Calculated properties

Calculations on interstitial F in amorphous In-Ga oxide (In:Ga = 1:1) (at a site where it rests at charge -1 as a fluoride ion, with F bonded to In at 2.22 Å, In at 2.35 Å, In at 2.53 Å, Fermi level at the conduction band minimum, against ½F2) with HSE06 hybrid DFT (remark: a learned potential made the glass; not checked against measurements; one site in one model) yield a formation energy (charge -1) of -2.70 eV. With r2SCAN+rVV10, we obtain for layered hexagonal ZnO doped with 50 cat% Cd, held flat (stress-free, one quasi-random Zn24Cd24O48 cell) a mean Bader charge of Zn of 1.30 e, a mean Bader charge of Cd of 1.23 e and a mean Bader charge of O of -1.26 e. With HSE06 hybrid DFT, we obtain for interstitial N in beta-Ga2O3 (C2/m) (charge +1, spin 1, about Cs symmetry, nucleus: Ga with 4 O at 1.79 to 2.01 Å, 2.69 Å from the atom with the most spin) a quadrupole coupling eQVzz/h of ⁶⁹Ga of 74.0 MHz, a field-gradient asymmetry η of 0.02, a net spin on the atom (in its Voronoi cell) of 0.016 electrons, a net s spin on the atom (in its PAW sphere) of 0.003 electrons, a net p spin on the atom (in its PAW sphere) of 0.011 electrons and a net d spin on the atom (in its PAW sphere) of 0.007 electrons. With PW6B95-D3(BJ)//ωB97X-D3(BJ), we obtain for the RuOF3···CH3F product complex formed by gas-phase abstraction from RuOF4 by CH3 (doublet) (remark: not checked against measurements) an enthalpy at 298 K relative to the separated reactants of -241.8 kJ/mol. With ωB97M-V//ωB97X-D3(BJ), we obtain for gaseous TaCl5(AsH3) (name: (arsine)pentachlorotantalum) a Cl 3p share of the orbital emptied by vertical ionization of 53 %, a As 4p share of the orbital emptied by vertical ionization of 30 %, a As 4s share of the orbital emptied by vertical ionization of 7 %, a H 1s share of the orbital emptied by vertical ionization of 6 % and a root-mean-square radius of the orbital emptied by vertical ionization of 2.5 Å. With RPBE on rescaled rev-vdW-DF2 geometries, we obtain for Zn in place of one Ru atom 2.3 Å below the stepped Ru(10-15) surface (remark: the same calculation in rev-vdW-DF2 missed its lab check on pure metals) a substitution energy (Zn taken from solid Zn, Ru returned to solid Ru) of 0.27 eV and a segregation energy (from the like site 3.9 Å deep, negative if this site is favored) of -0.12 eV. With DD-RSH-CAM, we obtain for a W atom occupying a B lattice site (W_B) in cubic boron monoarsenide a distance from the W atom to its nearest neighbour, B (charge +1) of 2.09 Å, a displacement of the W atom from the lattice site (charge +1) of 2.05 Å, a distance from the W atom to its nearest neighbour, B (charge 0) of 2.10 Å, a displacement of the W atom from the lattice site (charge 0) of 2.04 Å, a distance from the W atom to its nearest neighbour, B (charge -1) of 2.10 Å and a displacement of the W atom from the lattice site (charge -1) of 2.06 Å. With PBEsol ΔSCF on r2SCAN+rVV10 geometries, we obtain for a surface Co atom (bonded to 7 Si, and to O of the adsorbate; 0.6 Å below the adsorbate-free surface's top heavy atom) beside reacted H2O2 (split into OH (on Si) and OH (on Co and Si)) on bare CoSi2(111) slab whose topmost trilayer is Si–Co–Si (coverage 0.91 per nm²) (remark: its lab check passed, but had no case like this; its calibration, in a metal, may not carry over; other products may be lower) a core-level Co 2p3/2 binding energy (from the Fermi level, calibrated to one measured line) of 778.30 eV. With LAK on r2SCAN geometries, we obtain for an In atom (bonded to 4 O and 1 H; to 6 O without the defect; 1.90 Å from the defect) at interstitial H (charge -1; as H on metal; nearest metals Zn at 1.6 Å, In at 1.9 Å, In at 2.9 Å, Zn at 3.1 Å and In at 3.5 Å) in amorphous indium zinc oxide with an atomic In:Zn ratio of 5:1 (remark: such values missed their lab check, which had only other elements; a learned potential made the glass; usually not the lowest form at this charge) a quadrupole coupling C_Q of ¹¹⁵In of 350 MHz. With r2SCAN+rVV10, we obtain for a top Al atom (originally bonded to 5 F) carrying 2 Br (the surface has 2 F fewer) on amorphous AlF3 (1.39 nm² cell) (remark: one site of one small amorphous model) a Bader charge of the Al atom of 2.55 e, a total Bader charge of the ligands of -1.54 e, an outward displacement of the Al atom of 0.10 Å, a length of the Al atom's shortest bond to the surface of 1.81 Å and a number of the Al atom's remaining bonds to the surface of 3. Calculations on nitrogen interstitial embedded in the layer of an unsupported 2H-MoS2 monolayer with rev-vdW-DF2 (remark: the same atoms are lower as another defect; such values missed their lab check) yield a transition level above valence band (+1/0) of 0.16 eV, a transition level below conduction band (+1/0) of 1.57 eV, a transition level relative to the vacuum level (+1/0) of -6.00 eV, a transition level above valence band (0/-1) of 1.29 eV, a transition level below conduction band (0/-1) of 0.44 eV and a transition level relative to the vacuum level (0/-1) of -4.87 eV. With r2SCAN meta-GGA, we obtain for interstitial hydrogen in amorphous indium gallium zinc oxide (In:Ga:Zn = 1:3:6) (charge +1, as a hydroxyl whose O is bonded to Zn at 2.03 Å, Zn at 2.12 Å, In at 2.28 Å, with the next O 1.74 Å from H) (remark: a learned potential made the glass; this method's wavenumbers just missed their lab check) a harmonic O-H stretch wavenumber of 3053 cm-1, a O-H bond length of 1.001 Å and a Bader charge of H of 0.62 e. With rev-vdW-DF2, we obtain for CH2NCH adsorbed on the Mo/N-terminated (001) surface of β-Mo2N (remark: the program warned about an electronic state) a shortest bond from adsorbate C to surface Mo of 2.10 Å, a shortest bond from adsorbate N to surface Mo of 2.12 Å, a longest C-H bond length within the adsorbate of 1.11 Å and a C-N bond length within the adsorbate of 1.41 Å. Calculations on a surface Hf atom (bonded to 6 O, and to Cl of the adsorbate; 1.2 Å below the adsorbate-free surface's top heavy atom; one of 2 alike) beside the adsorbed product of the step HfCl3* → HfCl2* + Cl* (earlier: HfCl4 dissociates at its bond to Cl) on bare, unpassivated (-111) surface of the monoclinic polymorph of HfO2 (coverage 0.76 per nm²) with PBEsol ΔSCF on r2SCAN+rVV10 geometries (remark: its lab check passed, but had no case like this; its calibration, in a metal, may not carry over; the product may have lower forms; less sure for a transition metal in a compound) yield a core-level Hf 4f7/2 binding energy (from the vacuum level of the adsorbate-free surface, calibrated to one measured line) of 21.38 eV. With r2SCAN meta-GGA, we obtain for a Ga atom (bonded to 4 O at 1.81 to 1.88 Å) in amorphous InGaZnO4 (defect-free, quenched sample 8) (remark: such values missed their lab check; a learned potential made the glass) a quadrupole coupling C_Q of ⁷¹Ga of -14.3 MHz and a field-gradient asymmetry η of 0.26. Calculations on the elementary step CHCO* + * → CHC* + O* on Co(0001) with harmonic transition-state theory on rev-vdW-DF2 (remark: this method missed its lab check on barriers) yield a log10 of the forward rate constant in s⁻¹ (200 °C) of -2.4, a log10 of the forward rate constant in s⁻¹ (300 °C) of 0.3, a log10 of the forward rate constant in s⁻¹ (400 °C) of 2.1 and a log10 of the backward rate constant in s⁻¹ (300 °C, per site at unit coverages) of -3.1.